First-principles data

When a (100)-oriented In₇AlP₈ surface (space group F4̄3m) is calculated with DFT-r2SCAN, the surface energy per unit area is 1.0 J m-2.